Calculated properties

At the PBE0-D3(BJ)/SMD//B3LYP-D4 level, the combined attack of HF and H3O⁺ in aqueous solution that cleaves the Si–N bond at a SiH-NH vertex of the Si4(NH)6 cage (silicon nitride cluster model, H on the other vertices) (associative mechanism, 3 additional explicit waters, preformed etchant complex at 1 mol/L) (remark: this method missed its lab check) shows a free energy of the pre-reaction complex with respect to the isolated reactants at 25 °C of -27.0 kJ mol⁻¹, a G_rel of the intermediate (adduct, 25 °C, separated reactants as reference) of -88.1 kJ mol⁻¹ and a ΔG(separated reactants → product complex) at 25 °C of -155.3 kJ mol⁻¹.
At the r²SCAN-D4/SMD//B3LYP-D4 level, the aqueous cleavage of the Si-Si bond of Si(OH)-Si under the dimer of a nine-atom cage cut from Si(100) and capped with H (a cluster model of silicon) by HF2⁻ (3 further explicit waters, etchant at 1 mol/L, associative path) (remark: this method missed its lab check) shows a free energy of the pre-reaction complex with respect to the isolated reactants at 25 °C of 14.3 kJ mol⁻¹, a free energy of TS1 with respect to the isolated reactants at 25 °C (Si–F formation with 2 H transfers) of 40.9 kJ mol⁻¹, a relative Gibbs energy of intermediate 1 (adduct, 25 °C, separated reactants = 0) of 31.1 kJ mol⁻¹, a G_rel of the second TS (Si–Si bond rupture, 25 °C, zero at the isolated reactants) of 56.8 kJ mol⁻¹, a G(INT2) − G(separated reactants) at 25 °C (bond broken, new group on the center) of 46.0 kJ mol⁻¹ and a TS3 Gibbs energy vs. free reactants (3 H transfers, 25 °C) of 40.3 kJ mol⁻¹.
According to ωB97M-V/C-PCM//B3LYP-D4, the reaction of Si(OH)3-NH2 (Si3N4 cluster model) with two HF in water to break the Si–N bond (associative mechanism, 3 additional explicit waters, preformed etchant complex at 1 mol/L) (remark: this method missed its lab check) has a free energy of the pre-reaction complex with respect to the isolated reactants at 25 °C of -9.7 kJ mol⁻¹, a Gibbs free energy of the first transition state (Si-F bond formation and H transfer) relative to the separated reactants at 25 °C of -2.3 kJ mol⁻¹, a G_rel of the intermediate (adduct, 25 °C, separated reactants as reference) of -44.8 kJ mol⁻¹, a Gibbs free energy of TS2 (Si–N bond cleavage) relative to the separated reactants at 25 °C of -30.7 kJ mol⁻¹ and a ΔG(separated reactants → product complex) at 25 °C of -76.1 kJ mol⁻¹.
According to r²SCAN-D4/SMD//B3LYP-D4, aqueous Si-Sn oxidation by CH3CO3H (SiGeSn cluster model: SiH3-SnH3) (one-step oxidation pathway at c_etchant = 1 M, model with 3 additional explicit H₂O) (remark: this method missed its lab check) has a free energy of the pre-reaction complex with respect to the isolated reactants at 25 °C of 25.4 kJ mol⁻¹, a Gibbs energy of the transition state relative to the separated reactants (Si-O forms, Sn-O forms, Si-Sn breaks, O-O breaks and 2 H transfers, 25 °C) of 69.7 kJ/mol and a ΔG(separated reactants → product complex) at 25 °C of -393.2 kJ mol⁻¹.